Simulation summary

Task: estimate the LDA result for CoFe2Ni (P4/mmm, No. 123).
Answer: density of states within about 0.2 eV of the Fermi level 1.158 states/eV per atom, mean Fermi velocity 2.549 10⁵ m/s, spin polarisation near the Fermi level -74.09 % and largest spin moment on one atom 2.809 μB

Task: estimate the PBEsol result for Nd2HgGeO6 (P4/mmm) (on the lattice of Nd2HgSiO6).
Answer: density of states within about 0.2 eV of the Fermi level 1.210 states/eV per atom, spin polarisation near the Fermi level 97.17 % and largest spin moment on one atom 3.154 μB